DFT results

Task: estimate the r2SCAN meta-GGA result for tetragonal SnGa4Pt3Ca2 (P-4m2, tetragonal).
Answer: absorption cross section per unit volume of a small sphere in water from 400 to 700 nm 23 μm²/μm³ and absorption cross section per unit volume of a small sphere in water from 700 to 1350 nm 5.3 μm²/μm³

Task: estimate the r2SCAN meta-GGA result for cubic IrCr4W (F-43m, cubic).
Answer: average QTAIM atomic volume of W 15.6 Å^3, average QTAIM atomic volume of Cr 10.1 Å^3 and average QTAIM atomic volume of Ir 18.9 Å^3

Task: estimate the r2SCAN meta-GGA result for TiN (R3m).
Answer: CIELAB lightness 78, a* -1, CIE 1976 b* coordinate 21 and CIE 1976 a,b chroma 22

Q: What does r2SCAN meta-GGA give for cubic Ru (Fm-3m, cubic)?
A: The interband imaginary permittivity ε″ at 0.5 eV is 39, the interband imaginary permittivity ε″ at 0.75 eV is 44, the interband imaginary permittivity ε″ at 1 eV is 54, the interband imaginary permittivity ε″ at 1.25 eV is 53, the interband imaginary permittivity ε″ at 1.5 eV is 45 and the interband imaginary permittivity ε″ at 2 eV is 42.

Q: What does r2SCAN meta-GGA give for rhombohedral InRh8Ca3 (R3m, rhombohedral)?
A: The V/N is 17.2 Å³ per atom.

Task: estimate the r2SCAN meta-GGA result for tetragonal BiFe2Y5 (I4/mcm, tetragonal).
Answer: Fermi-level density of states 0.42 per eV per atom

Task: estimate the r2SCAN meta-GGA result for tetragonal Sn4RhNi (I4/mcm, tetragonal).
Answer: enthalpy of formation -0.17 eV per atom

Task: estimate the r2SCAN shifted to the HSE06 gap result for orthorhombic TaPr3O7 (Cmcm, orthorhombic).
Answer: long-wavelength refractive index 2.05, electronic part of the relative permittivity (εel) 4.19, real refractive index (589 nm) 2.09, optical birefringence (λ → ∞) 0.024, optical anisotropy Δn (589 nm) 0.027 and Abbe number 36

Task: estimate the r2SCAN+rVV10 result for tetragonal AlGaAg2Te4 (I-4, tetragonal).
Answer: bulk modulus divided by modulus of rigidity 2.88, longitudinal sound velocity 3.58 km s⁻¹, sound velocity vT (shear mode) 1.74 km s⁻¹, average sound speed v_avg 1.96 km s⁻¹, Debye temp. 187 K and glass limit of κ_lat 0.41 W/mK

Task: estimate the r2SCAN+rVV10 result for triclinic C12H20AuN3Se (P-1, triclinic).
Answer: number of electrons in occupied 2p states per N atom 3.4, DOS-weighted average of E − E_VBM over occupied N 2p states -4.75 eV, number of electrons in occupied 1s states per H atom 0.7, DOS-weighted average of E − E_VBM over occupied H 1s states -4.78 eV, number of electrons in occupied 5d states per Au atom 9.6 and DOS-weighted average of E − E_VBM over occupied Au 5d states -2.24 eV

Task: estimate the r2SCAN+U shifted to the HSE06 gap result for cubic MnMg6O8 (Fm-3m, cubic).
Answer: E_onset (direct absorption, α = 10/μm) 4.74 eV, direct absorption coefficient at 589 nm 0.00 per μm and ideal solar cell efficiency for a 0.5 μm thick absorber with direct absorption only 0.0 %

Task: estimate the r2SCAN+rVV10 result for triclinic Sn2CaF6 (P-1, triclinic).
Answer: me* 1.10 m_e

Task: estimate the r2SCAN+rVV10 shifted to the HSE06 gap result for rhombohedral AgKB2Br8 (R-3, rhombohedral).
Answer: long-wavelength refractive index 1.90, electronic part of the relative permittivity (εel) 3.59, real refractive index (589 nm) 1.93, optical birefringence (λ → ∞) 0.009, optical anisotropy Δn (589 nm) 0.010 and Abbe number 33

Task: estimate the r2SCAN+rVV10 result for rhombohedral CuKRb4Sb2 (R-3m, rhombohedral).
Answer: me* 0.22 m_e

Q: What does r2SCAN meta-GGA give for tetragonal GaInAg6 (P4/mmm, tetragonal)?
A: The enthalpy of formation is -0.01 eV per atom.

Task: estimate the r2SCAN meta-GGA result for monoclinic HfCeCa2P4 (P2/m, monoclinic).
Answer: average QTAIM atomic volume of Ca 13.7 Å^3, average QTAIM atomic volume of Ce 19.0 Å^3, average QTAIM atomic volume of Hf 14.0 Å^3 and average QTAIM atomic volume of P 30.5 Å^3

Task: estimate the r2SCAN meta-GGA result for cubic Al20V2Ce (Fd-3m, cubic).
Answer: EFG Vzz (Ce) 0.00 ×10²¹ V/m², EFG Vzz (V) -2.43 ×10²¹ V/m², V quadrupolar asymmetry parameter ηQ 0.00, V quadrupolar coupling magnitude 3.06 MHz and highest NQR transition frequency for V 0.656 MHz

Task: estimate the r2SCAN meta-GGA result for orthorhombic PuRbSbO6 (Imma, orthorhombic).
Answer: number of electrons in occupied 4p states per Rb atom 6.0, DOS-weighted average of E − E_VBM over occupied Rb 4p states -9.87 eV, number of electrons in occupied 6d states per Pu atom 1.6, DOS-weighted average of E − E_VBM over occupied Pu 6d states -3.95 eV, number of electrons in occupied 5f states per Pu atom 4.7 and DOS-weighted average of E − E_VBM over occupied Pu 5f states -2.10 eV

Q: What does r2SCAN meta-GGA give for monoclinic Ra2GeF8 (C2/m, monoclinic)?
A: The m* of holes at 7° from the a-axis is 3.2 m_e and the effective mass of holes at 7° to the ab-plane normal is 12 m_e.

Q: What does r2SCAN meta-GGA give for orthorhombic Zn4Cu3Zr2 (Fmmm, orthorhombic)?
A: The interband imaginary permittivity ε″ at 3 eV is 12 and the interband imaginary permittivity ε″ at 5 eV is 7.6.

Task: estimate the HSE06 hybrid DFT result for orthorhombic Al3EuSrO7 (Cmm2, orthorhombic).
Answer: calculated smallest direct gap 3.20 eV

Task: estimate the r2SCAN meta-GGA result for orthorhombic GaPd3Mn2 (Cmmm, orthorhombic).
Answer: Fermi-level DOS projected onto Mn 3d orbitals (per eV per Mn atom) 0.26, Fermi-level DOS projected onto Pd 4d orbitals (per eV per Pd atom) 0.19, Fermi-level DOS projected onto Ga 4s orbitals (per eV per Ga atom) 0.054 and Fermi-level DOS projected onto Ga 4p orbitals (per eV per Ga atom) 0.49

Q: What does r2SCAN+rVV10 give for RbBeTiSe3 (P21/m)?
A: The Be–Se nearest-neighbor distance is 2.20 Å, the Ti–Se nearest-neighbor distance is 2.52 Å and the Rb–Se nearest-neighbor distance is 3.38 Å.

Q: What does r2SCAN+U give for tetragonal Mn4LiK11O16 (I-42m, tetragonal)?
A: The average QTAIM atomic volume of K is 19.6 Å^3, the average QTAIM atomic volume of Li is 2.9 Å^3, the average QTAIM atomic volume of Mn is 7.8 Å^3 and the average QTAIM atomic volume of O is 17.7 Å^3.

Q: What does r2SCAN meta-GGA give for tetragonal Co4Sc5Si10 (P4/mbm, tetragonal)?
A: The real part of the relative permittivity at 633 nm is 2.0 and the absorptive part ε2 of the complex permittivity for 633 nm light is 19.

Task: estimate the r2SCAN meta-GGA result for monoclinic LiNa4IO6 (C2/m, monoclinic).
Answer: mean Bader charge on sodium atoms 0.87 e, mean Bader charge on lithium atoms 0.91 e, mean Bader charge on iodine atoms 3.57 e and mean Bader charge on oxygen atoms -1.33 e

Q: What does r2SCAN+U+rVV10 give for monoclinic V2KBr8 (C2/m, monoclinic)?
A: The unscreened plasma frequency is 0.46 eV, the vF,rms is 0.76 ×10⁵ m/s, the product of electrical resistivity ρ and carrier mean free path λ is 197 ×10⁻¹⁶ Ω m², the minimum plasma frequency is 0.41 eV, the largest principal value of ωp is 0.52 eV and the resistivity–mean free path product along the best axis is 150 ×10⁻¹⁶ Ω m².

Task: estimate the r2SCAN meta-GGA result for cubic Mn2Ho (Fd-3m, cubic) (remark: metallic, and in good metals electrons carry most of the heat).
Answer: bulk modulus divided by modulus of rigidity 1.22, longitudinal sound velocity 3.94 km s⁻¹, sound velocity vT (shear mode) 2.46 km s⁻¹, average sound speed v_avg 2.71 km s⁻¹, Debye temp. 300 K and glass limit of κ_lat 0.68 W/mK

Task: estimate the r2SCAN+rVV10 result for triclinic C8H14N4O (P-1, triclinic).
Answer: splitting of the top two valence bands 0.07 eV

Task: estimate the r2SCAN meta-GGA result for orthorhombic Zn6PtCo (Fmmm, orthorhombic).
Answer: Fermi-level DOS projected onto Co 3d orbitals (per eV per Co atom) 0.41, Fermi-level DOS projected onto Pt 5d orbitals (per eV per Pt atom) 0.12 and Fermi-level DOS projected onto Zn 3d orbitals (per eV per Zn atom) 0.008

Q: What does r2SCAN meta-GGA give for Ti4C3 (R-3m)?
A: The bulk modulus B0 is 185 GPa.

Q: What does r2SCAN meta-GGA give for rhombohedral CuSr2O2F (R-3m, rhombohedral)?
A: The splitting of the top two valence bands is 0.01 eV.